First-principles data

## ZrAuGa [#156]
r2SCAN-L results
DOS within ~0.4 eV of E_F: 0.317 states/eV per atom

## Co₂Ni₇ [#162]
MACE-MPA-0 (machine-learned potential) results
remark: without LO-TO splitting
top zone-centre optical mode: 254 cm^-1

## Rb3K2AgSb2 [R-3m], (11-20) surface, 9.1 Å film
HSE06 results
theoretical direct band gap: 0.447 eV

## Y2AsSb [P63/mmc], (11-20) surface, 4.2 Å film
r2SCAN results
ionisation energy: 5.1 eV

## CrAs₂ [#34], neutral Cr on the As site, cell size N_atoms = 36
PBEsol results
mean outward displacement of first-shell atoms from the defect site: -0.125 Å
displacement d_max of the most displaced host atom: 0.267 Å

## BaPt₄In [#216], neutral He in an interstitial position, cell size N_atoms = 24
PBEsol results
DOS within ~0.4 eV of E_F: 0.380 states/eV per atom

## Nb3Al2C [P4132], O substituting for C, 1 in 4
PBEsol results
ΔE_sub: -2.8 eV

## RbK5P2 [P3m1], (11-20) surface, 8.5 Å film
HSE06 results
ionisation energy: 2.3 eV